1. (111) surface of silicon with every outermost atom terminated by a single hydrogen atom, etch step (*Si)3Si(CH3) + HCl(g) → (*Si)2SiCl(CH3) + *SiH (HCl breaking the Si-Si back bond), lateral cell size: 1.15 nm²: r2SCAN+rVV10 Si-Cl distance at the transition state (a bond that the reaction forms) 3.05 Å, Si-H distance at the transition state (a bond that the reaction forms) 1.70 Å, scissile Cl–H bond length in the transition structure 2.01 Å, scissile Si–Si bond length in the transition-state geometry 2.75 Å, lower-bound value of the transition structure's imaginary frequency 395 cm⁻¹